According to DD-RSH-CAM, trigonal Cs3H2Br [#164] has a computed energy band gap of 5.4 eV.

At the PET-OMat-S (machine-learned potential) level, orthorhombic LaTi2CoIr [#63] shows a Hill shear modulus of 25.10 GPa, a Young's modulus (Voigt–Reuss–Hill average) of 69.97 GPa, a max. Γ phonon freq. (computed cell) of 299.5 cm⁻¹, an excess enthalpy over a mechanical mixture of I4/mmm LaTi2Ir2 and I4/mmm LaTi2Co2 of -6.121 meV/atom, a VRH Poisson's ratio of 0.394 and a longitudinal acoustic velocity (polycrystalline average) of 4.111 km/s.